{"formula": "GaRhLa", "sg": "No. 189", "case": "(10-10) surface plane, thickness t = 6.1 Å", "xc": "PBEsol", "work function Φ [eV]": 2.74}
{"formula": "GaIr2TiLa", "sg": "No. 119", "case": "(100) surface plane, thickness t = 8.1 Å", "xc": "PBEsol", "work function Φ [eV]": 3.71}